Formula & System & Theory & Remark & Result \\
\hline
α-cristobalite SiO2(101) surface with 4.9 single silanol groups per nm² & Cl atom (bonded to B) of intact adsorbed BCl3, coverage 0.61 per nm² & r2SCAN ΔSCF on r2SCAN+rVV10 geometries & its lab check passed, but had no case like this & core-level Cl 2p3/2 binding energy (from the vacuum level of the adsorbate-free surface, calibrated to one measured line) 204.79 eV \\
gas-phase dissociative ionization e⁻ + PMe2(NEt2) → PMe2 + NEt2⁺ (rearranged) + 2 e⁻ & - & B2GP-PLYP-D3(BJ)//ωB97X-D3(BJ) & not checked against measurements & thermochemical threshold energy at 0 K 7.95 eV \\